DFT results

interstitial H near the interface of SiO2 on Si0.75Ge0.25(001) strained to Si, 3.9 Å into the Si0.75Ge0.25 from interface 2, bonded to 2 Si at charge +1, bonded to 1 Si at charge -1 by hybrid DFT (HSE06) (remark: one site in one model) -> net spin moment (charge state -1) 0.00 μB, length of the H atom's shortest bond, to Si (charge state -1) 1.614 Å, intrinsic atomic orbital (IAO) charge of the H atom (charge state -1) -0.22 e
N on O's site with added H near the interface of amorphous Al2O3 on bixbyite In2O3(001), 2.5 Å into the bixbyite In2O3 from interface 1 by hybrid DFT (HSE06) (remark: one site in one model) -> net spin moment (charge state 0) 0.00 μB
C vacancy near the SiO2/4H-SiC interface, with SiO2 on both polar faces, 3.1 Å into the 4H-SiC from interface 2, the C face, (000-1), of 4H-SiC against SiO2, at a site bonded to 4 Si by hybrid DFT (HSE06) (remark: one site in one model) -> net spin moment (charge state -1) 1 μB, shortest distance across the vacancy, Si-Si (charge state -1) 2.79 Å, largest Hirshfeld spin of one atom, on Si (charge state -1) 0.26 μB
oxygen vacancy near the a-Al2O3/a-In3GaZn2O8 interface, 0.4 Å into the amorphous Al2O3 from interface 1, at a site bonded to 3 Al by hybrid DFT (HSE06) (remark: one site in one model) -> net spin moment (charge state +1) 1 μB, shortest distance across the vacancy, Al-Al (charge state +1) 3.35 Å, largest Hirshfeld spin of one atom, on Al (charge state +1) 0.40 μB
Mg_Mo defect in a free-standing 2H-MoS2 monolayer by hybrid DFT (HSE06) (remark: the spin is unsure; may be a broken-symmetry spin state; such sites, shapes and spins missed their lab check) -> net spin moment (charge 0) 0.0 μB, net spin moment (charge -1) 1 μB
oxygen vacancy near the a-Al2O3/a-InGaZnO4 interface, 5.1 Å into the amorphous Al2O3 from interface 2, at a site bonded to 3 Al by hybrid DFT (HSE06) (remark: one site in one model) -> net spin moment (charge state +2) 0.00 μB, shortest distance across the vacancy, Al-Al (charge state +2) 2.89 Å
Ge_Sn point defect in suspended monolayer 1T-SnS2 by hybrid DFT (HSE06) (remark: such sites, shapes and spins missed their lab check) -> net spin moment (charge +2) 0.0 μB, distance from the Ge atom to its nearest neighbour, S (charge +2) 2.21 Å, Bader charge of the Ge atom (charge +2) 1.46 e, net spin moment (charge +1) 1 μB, distance from the Ge atom to its nearest neighbour, S (charge +1) 2.26 Å, Bader charge of the Ge atom (charge +1) 1.47 e
O vacancy near the amorphous Al2O3/β-Ga2O3(-201) interface, 3.1 Å into the β-Ga2O3 from interface 2, at a site bonded to 3 Ga by hybrid DFT (HSE06) (remark: one site in one model) -> net spin moment (charge state +2) 0.00 μB, shortest distance across the vacancy, Ga-Ga (charge state +2) 3.38 Å
defect complex V_O + 2 H near the heterointerface of an amorphous SiO2 film on amorphous InGaZnO4, 6.4 Å into the amorphous InGaZnO4 from interface 1 by hybrid DFT (HSE06) (remark: one site in one model; the passivant doesn't stay bonded at the defect; its depth differs with its charge) -> net spin moment (charge state +3) 1 μB, largest Hirshfeld spin of one atom, on Ga (charge state +3) 0.35 μB
interstitial H near the interface of amorphous Al2O3 on amorphous InGa3Zn2O8, 4.0 Å into the amorphous InGa3Zn2O8 from interface 1, bonded to 1 O at charge +1, bonded to 1 Ga + 1 Zn at charge -1 by hybrid DFT (HSE06) (remark: one site in one model) -> net spin moment (charge state +1) 0.00 μB, length of the H atom's shortest bond, to O (charge state +1) 0.978 Å, intrinsic atomic orbital (IAO) charge of the H atom (charge state +1) 0.38 e
interstitial Ti inside the layer in free-standing monolayer 2H-MoTe2 by hybrid DFT (HSE06) (remark: may be a broken-symmetry spin state; such sites, shapes and spins missed their lab check) -> net spin moment (charge -1) 1 μB, net spin moment (charge -2) 0.0 μB
defect complex V_O + 2 H near the heterointerface of an amorphous Al2O3 film on amorphous InGaZn4O7, 6.4 Å into the amorphous InGaZn4O7 from interface 1 by hybrid DFT (HSE06) (remark: one site in one model) -> net spin moment (charge state 0) 0.00 μB
Si dangling bond (backed by two N and one O) with added F near the interface of Si4O5N2 on Si(001), 4.1 Å into the amorphous Si4O5N2 from interface 1 by hybrid DFT (HSE06) (remark: one site in one model) -> net spin moment (charge state 0) 0.00 μB, length of the F atom's shortest bond, to Si (charge state 0) 1.597 Å, intrinsic atomic orbital (IAO) charge of the F atom (charge state 0) -0.55 e
interstitial H near the a-HfO2/a-InGaZnO4 interface, 1.7 Å into the amorphous HfO2 from interface 1, bonded to 1 O at charge +1, bonded to 1 O at charge -1 by hybrid DFT (HSE06) (remark: one site in one model; the H stays a proton, with its electrons on the stack's own atoms) -> net spin moment (charge state -1) 0.00 μB, length of the H atom's shortest bond, to O (charge state -1) 0.979 Å, intrinsic atomic orbital (IAO) charge of the H atom (charge state -1) 0.38 e
V_Si near the fully strained Si0.5Ge0.5/Si(001) heterointerface, 3.5 Å into the Si0.5Ge0.5 from interface 1, at a site bonded to 2 Ge + 2 Si by hybrid DFT (HSE06) (remark: one site in one model) -> net spin moment (charge state -2) 0.00 μB, shortest distance across the vacancy, Si-Si (charge state -2) 2.61 Å
Ir on Pt's site beside a vacancy of S in free-standing monolayer 1T-PtS2 by hybrid DFT (HSE06) (remark: such sites, shapes and spins missed their lab check) -> net spin moment (charge +1) 0.0 μB, distance from the Ir atom to its nearest neighbour, S (charge +1) 2.27 Å, Bader charge of the Ir atom (charge +1) 0.50 e, net spin moment (charge 0) 1 μB, distance from the Ir atom to its nearest neighbour, S (charge 0) 2.28 Å, Bader charge of the Ir atom (charge 0) 0.52 e